Ti4PtNi3Si4 (space group Pm), neutral Ni vacancy (site 1 of 3), 24-atom cell by DFT (PBEsol) -> DOS within ~0.4 eV of EF 0.594 states/eV per atom
Ti2ZrC3 (space group No. 164), neutral C vacancy defect (next to 6 Ti), supercell size: 24 atoms by r2SCAN+SOC -> DOS within ~0.4 eV of EF 0.228 states/eV per atom
PtRhO4 (space group No. 65), Bi-for-Rh substitution, substitution level 1/4 by LAK -> DOS within ~0.4 eV of EF 0.402 states/eV per atom
Au2Ag (space group Immm) by DFT (PBEsol) -> DOS within ~0.4 eV of EF 0.259 states/eV per atom
ε-ditungsten carbide by r2SCAN meta-GGA -> DOS within ~0.4 eV of EF 0.546 states/eV per atom
yttrium antimonide (YSb) (space group No. 71) by PW91 -> DOS within ~0.4 eV of EF 0.163 states/eV per atom
Ga2InBP4 (space group No. 156) by DFT (PBE) -> DOS within ~0.4 eV of EF 0.057 states/eV per atom
NiVSi (space group No. 216), Fe-for-Ni substitution, 25% Fe doping by DFT (PBEsol) (remark: doubtful) -> DOS within ~0.4 eV of EF 0.670 states/eV per atom, spin polarisation in the vicinity of the Fermi level 37.99 %
titanium monosilicide (TiSi) (space group No. 65), Nb-for-Ti substitution, 6.25% Nb doping by DFT (PBEsol) -> DOS within ~0.4 eV of EF 0.594 states/eV per atom
Zn3Ni3Ge2 (space group No. 25), Si-for-Ge substitution (site 1 of 2), 12.5% Si doping by DFT-LDA -> DOS within ~0.4 eV of EF 0.414 states/eV per atom
TiZrHfN3 (space group No. 156), +1.5% biaxial strain in the (0001) plane by DFT (PBEsol) -> DOS within ~0.4 eV of EF 0.342 states/eV per atom
Ni2Co3Si10 (space group No. 12) by DFT-LDA -> DOS within ~0.4 eV of EF 0.236 states/eV per atom
BaAg4Sb2 (space group R-3m) by DFT (PBEsol) -> DOS within ~0.4 eV of EF 0.195 states/eV per atom
SbAs7 (space group No. 6), neutral Sb antisite on the As site (site 5 of 7), supercell size: 64 atoms by PBE+D3(BJ) (remark: doubtful) -> DOS within ~0.4 eV of EF 0.141 states/eV per atom
AlAuLi2As2 (space group No. 160), Cd-for-Li substitution (10-fold site), 12.5% Cd doping by r2SCAN meta-GGA -> DOS within ~0.4 eV of EF 0.147 states/eV per atom
TaSnS2Se2 (space group Pm) by vdW-DF2 -> DOS within ~0.4 eV of EF 0.337 states/eV per atom
Ni2CoFe3 (space group No. 123), Zn-for-Ni substitution, 25% Zn doping by revPBE -> DOS within ~0.4 eV of EF 1.011 states/eV per atom, spin polarisation in the vicinity of the Fermi level -32.24 %, cell spin magnetic moment 19.39 Bohr magnetons, maximum local spin moment 2.565 Bohr magnetons
ZrPtSi2 (space group Pmn21), neutral Si vacancy (next to 4 Pt, 3 Si and 3 Zr), 32-atom cell by DFT (PBE) -> DOS within ~0.4 eV of EF 0.358 states/eV per atom
TiSSe (space group No. 164), Cl-for-S substitution, substitution level 1/8 by rev-vdW-DF2 (remark: doubtful) -> DOS within ~0.4 eV of EF 0.453 states/eV per atom
NbTiB2 (space group No. 38), Ta-for-Ti substitution, substitution level 1/7 by r2SCAN meta-GGA -> DOS within ~0.4 eV of EF 0.348 states/eV per atom
AlRu2Nb (space group No. 123), Ga-for-Al substitution, 12.5% Ga doping by DFT-LDA -> DOS within ~0.4 eV of EF 0.323 states/eV per atom
SnTe2, sheet by DFT (PBE) -> DOS within ~0.4 eV of EF 0.489 states/eV per atom
BaCa4 (space group I4/m) by DFT (PBEsol) (remark: doubtful: the average over energy may be far from the value at the Fermi level itself, and can even change the other way) -> DOS within ~0.4 eV of EF 1.339 states/eV per atom
HfTi2CN2 (space group No. 164) by DFT (PBEsol) -> DOS within ~0.4 eV of EF 0.322 states/eV per atom
VTa2C3 (space group No. 12) by r2SCAN meta-GGA -> DOS within ~0.4 eV of EF 0.437 states/eV per atom
MoSi3C4 (space group No. 156), neutral Si antisite on the Mo site, supercell size: 32 atoms by r2SCAN meta-GGA (remark: doubtful: the average over energy may be far from the value at the Fermi level itself, and can even change the other way) -> DOS within ~0.4 eV of EF 0.204 states/eV per atom
Ga5CoY (space group No. 123), Ni-for-Co substitution, substitution level 1/4 by DFT (PBE) -> DOS within ~0.4 eV of EF 0.353 states/eV per atom
AlCo2Ti (space group No. 123), Fe-for-Al substitution, 25% Fe doping by LAK (remark: doubtful) -> DOS within ~0.4 eV of EF 0.315 states/eV per atom, spin polarisation in the vicinity of the Fermi level 82.66 %, cell spin magnetic moment 8.955 Bohr magnetons, maximum local spin moment 3.202 Bohr magnetons
In6AgNi5 (space group No. 47), Cd-for-In substitution (next to 2 Ag and 4 Ni), 16.7% Cd doping by DFT (PBE) -> DOS within ~0.4 eV of EF 0.578 states/eV per atom
Ge2SSe3, neutral Se vacancy (site 3 of 3) in a sheet, 36-atom cell by r2SCAN meta-GGA -> DOS within ~0.4 eV of EF 0.179 states/eV per atom
NbTiSi4 (space group No. 22), Zn-for-Si substitution (14-fold site), 25% Zn doping by DFT (PBEsol) -> DOS within ~0.4 eV of EF 0.551 states/eV per atom
MoWB (space group No. 156), neutral B vacancy defect, supercell size: 27 atoms by r2SCAN meta-GGA -> DOS within ~0.4 eV of EF 0.459 states/eV per atom